- monoclinic Zr<sub>2</sub>HfPdSi<sub>4</sub> (space group Pm, No. 6), uniaxial ε_[100] = +3.6%, ε<sub>⊥</sub> = 0: r2SCAN meta-GGA calculated band gap E<sub>g</sub> 0.00 eV
- trigonal FeC<sub>6</sub>Ge<sub>2</sub>N<sub>6</sub> (space group P-3, No. 147), pressure: 2 GPa: GLLB-SC (remark: doubtful: the cells may differ in a second way, such as a distortion that only some of them made, so their differences needn't come from the stated change) calculated band gap E<sub>g</sub> 5.27 eV